Calculated properties

compound & space group & system & method & remark & highest optical phonon frequency at Γ [1/cm] \\
\hline
tetragonal In2CdSiN4 & I-42m, #121 & at 10 GPa & DFT-PBEsol & without LO-TO splitting & 827 \\
cubic In2PtPd & Fm-3m, #225 & on the lattice of PdNiIn2 & HSE12s & without LO-TO splitting & 169 \\
Ba2InAsO6 & Fm-3m & - & SevenNet-0 (machine-learned potential) & without LO-TO splitting & 666 \\
stannite Cu2HgGeS4 & I-42m & +3.38% shear strain between [001] and [110] & DFT (r2SCAN) & without LO-TO splitting & 374 \\